Task: estimate the one-shot HSE06 on r2SCAN+rVV10 orbitals and geometries result for a polar o-phase (Pca21) ZrO2 (111) film with 10 layers of metal ions and vacuum on both sides (P along [001], double-sided H2O adsorption (4 per face) with 1 H⁺ removed at P+ and re-adsorbed at P−, all per 46 Å² cell) (remark: not checked against measurements).
Answer: E_surf (mean of both faces, relative to the crystal and free H2O at 0 K) -0.2 J/m2, E − E_ref (ref.: bulk monoclinic P21/c with isolated H2O at 0 K) 36.8 meV per cation, ΔE_bulk of the parent phase relative to the m-phase (P21/c) 62.4 meV per cation and H2O adsorption energy per cell relative to the bare film (negative = favorable) -8.865 eV

Q: What does r2SCAN+rVV10 give for free-standing α-Ga2O3 in the corundum structure (R-3c, (11-20) slab, thickness = 4 cation layers) (indices based on a 5.0 × 5.0 × 13.4 Å unit cell, bare surfaces) (remark: not checked against measurements; it may have no barrier to the lower form; only metastable)?
A: The E_surf (mean of both faces) is 1.9 J/m2, the energy relative to the bulk β (C2/m) phase is 580.0 meV per cation, the E_rel with respect to the lowest minimum located for this film is 15 meV per cation and the unsigned vacuum potential jump ΔV_vac between opposite faces is 0.28 eV.

Q: What does r2SCAN+rVV10 give for a free-standing (100) slab of monoclinic (P21/c) HfO2 with 6 cation layers (2 NH3(ads) per side per cell, cell area 27 Å²) (remark: not checked against measurements)?
A: The E_surf (mean of both faces, relative to the crystal and free NH3 at 0 K) is 0.5 J/m2, the E − E_ref (ref.: bulk monoclinic P21/c with isolated NH3 at 0 K) is 147.7 meV per cation and the mean NH3 uptake energy per molecule, relative to the adsorbate-free film (negative if downhill) is -1.426 eV.

Q: What does r2SCAN+rVV10 give for a free-standing (100) film of 6 cation layers cut from monoclinic (P21/c) Hf0.5Zr0.5O2 (Hf and Zr in alternate planes, with 1 HF taken up on each face per 27 Å² cell) (remark: not checked against measurements)?
A: The E_surf (mean of both faces, relative to the crystal and free HF at 0 K) is 0.6 J/m2, the E − E_ref (ref.: bulk monoclinic P21/c with isolated HF at 0 K) is 180.5 meV per cation and the mean HF uptake energy per molecule, relative to the adsorbate-free film (negative if downhill) is -2.452 eV.

Q: What does PBEsol on r2SCAN+rVV10 geometries give for a substrate-free film of 10 cation layers cut parallel to (11-20) from a wurtzite-type ZnO crystal (P63mc) (4 H2O(ads) per side per cell, cell area 29 Å²) (remark: the same calculation in r2SCAN+rVV10 missed its lab check)?
A: The E_surf (mean of both faces, relative to the crystal and free H2O at 0 K) is -0.9 J/m2 and the mean H2O uptake energy per molecule, relative to the adsorbate-free film (negative if downhill) is -0.899 eV.

Q: What does rev-vdW-DF2 give for a (111)-oriented trimolybdenum silicide surface in Pm-3n (outer planes as cut: Si/Mo3/Si/Mo3 at depths of 0.0/0.7/1.4/2.1 Å) (remark: not checked against measurements)?
A: The E_surf (at mid-range chemical potentials) is 3.0 J/m2, the E_surf (Si-poor limit) is 3.0 J/m2 and the E_surf (Si-rich limit) is 2.9 J/m2.

Task: estimate the PBEsol on r2SCAN+rVV10 geometries result for a free-standing (10-11) film of 6 cation layers cut from hexagonal (P-3m1) La2O3 (indexed on a 3.9 × 3.9 × 6.1 Å cell, bare) (remark: not checked against measurements).
Answer: E_surf (mean of both faces) 1.2 J/m2, energy relative to the bulk hexagonal (P-3m1) phase 339.8 meV per cation and unsigned vacuum potential jump ΔV_vac between opposite faces 0.01 eV

Q: What does r2SCAN+rVV10 give for an unsupported ultrathin film of rutile-phase TiO2 (P42/mnm) consisting of 3 cation planes parallel to (110) (without adsorbed species) (remark: not checked against measurements)?
A: The E_surf (mean of both faces) is 1.2 J/m2 and the unsigned vacuum potential jump ΔV_vac between opposite faces is 0.00 eV.

Task: estimate the r2SCAN+rVV10//rev-vdW-DF2 result for a (101)-oriented platinum monosilicide surface in Pnma (outer planes as cut: Si/Si/Pt/Pt at depths of 0.0/0.7/0.8/0.9 Å, axes: 5.7 × 3.6 × 6.0 Å) (remark: not checked against measurements).
Answer: E_surf 1.8 J/m2

Task: estimate the rev-vdW-DF2 result for the (10-10) surface of TaSi2 in P6422 (outer planes as cut: Si2/Si/Ta2/Si at depths of 0.0/0.7/1.4/2.2 Å) (remark: not checked against measurements).
Answer: E_surf (at mid-range chemical potentials) 2.2 J/m2, E_surf (Si-poor limit) 2.2 J/m2 and E_surf (Si-rich limit) 2.1 J/m2

Task: estimate the one-shot HSE06 on r2SCAN+rVV10 orbitals and geometries result for a substrate-free film of 6 cation layers cut parallel to (10-10) from a wurtzite-type AlN crystal (P63mc) (2×1 supercell, 2 HF adsorbed on each surface per 31 Å² cell) (remark: not checked against measurements).
Answer: E_surf (mean of both faces, relative to the crystal and free HF at 0 K) -1.2 J/m2, total energy minus the energies of bulk wurtzite (B4, P63mc) and isolated HF at 0 K -195.5 meV per cation and mean HF uptake energy per molecule, relative to the adsorbate-free film (negative if downhill) -3.448 eV

Task: estimate the RPBE//rev-vdW-DF2 result for a (10-12)-oriented WAl5 surface in P6322 (outer planes as cut: AlW/Al2/Al2/Al2 at depths of 0.0/0.5/1.0/1.5 Å) (remark: not checked against measurements).
Answer: E_surf (at mid-range chemical potentials) 1.9 J/m2